Simulation summary

Formula & Symmetry & Method & Remark & Energy of mixing from MgGeO3 and ZnGeO3 in the C2/c structure [meV/atom] \\
\hline
monoclinic ZnMg3Ge4O12 & C2, no. 5 & LDA & doubtful: it includes the strain energy of another functional's geometry & -0.147 \\
monoclinic Zn3MgGe4O12 & C2, no. 5 & rMS-RPBEl & doubtful: it includes the strain energy of another functional's geometry & -2.142 \\